When the reaction Hf(NMe2)4 → C8H23HfN4* + H* (by C-H scission; Hf(NMe2)4 = tetrakis(dimethylamido)hafnium) at a full inhibitor layer of methoxytrimethylsilane (bound by SiMe3(OMe) → SiC4H11O* + ½ H2; 2.7 per nm²), less one molecule per cell, on bare W(110) (1.48 nm² cell) is calculated with optB88-vdW//r2SCAN+rVV10 (remark: not checked against measurements), the transition-state level, with the zero of energy at the separated reactants is -0.44 eV, the ΔETS, inhibited minus uninhibited surface, each at its best site is 2.48 eV and the reaction energy to the adsorbed products, relative to the separated reactants is -1.55 eV.
When the reaction Mo(cht)(CO)3 → Mo(cht)(CO)2* + CO (Mo(cht)(CO)3 = tricarbonyl(cycloheptatriene)molybdenum) at a full inhibitor layer of acetic acid (bound by AcOH + NH2* → C2H3O2* + NH3; 4.3 per nm²), less one molecule per cell, on amorphous Si3N4 with 4.3 NH2 and 4.3 NH per nm² (1.16 nm² cell) is calculated with optB88-vdW//r2SCAN+rVV10 (remark: not checked against measurements; its edge-sharing tetrahedra may be unusually reactive; one patch of a glass that a learned potential made; the slab has a lower form), the transition-state level, with the zero of energy at the separated reactants is 0.64 eV, the activation barrier relative to the adsorbed state is 1.70 eV, the ΔETS, inhibited minus uninhibited surface, each at its best site is 0.17 eV, the reaction energy to the adsorbed products, relative to the separated reactants is 0.51 eV and the reaction energy to the fully separated products, referenced to the separated reactants is 0.77 eV.